[r2SCAN+U] Sr4MnPdO8 (space group Cmmm): volumetric mass density = 5.69 g/cc
[r²SCAN] orthorhombic FeRh2B (space group Pnma): Fe 3d PDOS at EF (states/eV/Fe atom) = 0.84, Rh 4d PDOS at EF (states/eV/Rh atom) = 0.30, B 2p PDOS at EF (states/eV/B atom) = 0.16